Compound	Space group	System	Theory	Remark	Highest Γ-point phonon frequency [cm^-1]
Sc-Nb-Ru compound ScNbRu$_4$	No. 216	using the ScNbCo$_4$ cell parameters	DFT-PBEsol	without LO-TO splitting	484
Ti$_4$Ta$_4$SiGe$_3$	No. 38	biaxially strained by +2.4% in the (100) plane, cell otherwise fixed	DFT-r2SCAN	without LO-TO splitting	334
BaAgI2Br	C2	-	DFT-r2SCAN	without LO-TO splitting	138
LiGaSSe	No. 24	-	SevenNet-0 (machine-learned potential)	without LO-TO splitting	296